Computed values

Compound & Case & Functional & Remark & Bond length F-W [Å] & Height above the adsorbate-free surface's top heavy atom [Å] \\
\hline
dried amorphous SiO2 substrate with exposed, strained silicon sites and 1.4 × 10¹⁴ free OH groups per cm² & F atom (in F5W; bonded to W; one of 5 alike) of reacted WF6 (split into F5W (on O) and F (on Si)), surface coverage 0.69 nm⁻² & r2SCAN+rVV10 & one small patch, and a learned potential made the glass; the surface is metastable, as it has a lower form; other products may be lower & 1.84 & 1.7 \\